Computed values

PtAl3 (space group Cmcm, #63) by PET-OMAD-S (machine-learned potential) => average volume per atom 15.0 Å³/atom
NaSr2AsO (space group P4/mmm, #123) by HSE06 => average volume per atom 22.8 Å³/atom
Zr2PbGeS6Se2 (space group Cm, #8) by rVV10 => average volume per atom 24.3 Å³/atom
GaAl7Sb8 (space group P3m1) by PET-OMAD-S (machine-learned potential) => elastic modulus C44 22.82 GPa, Poisson's ratio (Hill) 0.278, HV (empirical estimate) 4.017 GPa, polycrystalline longitudinal sound velocity 4.434 km/s, transverse elastic wave velocity in the polycrystal 2.458 km/s, ΘD (elastic) 265.2 K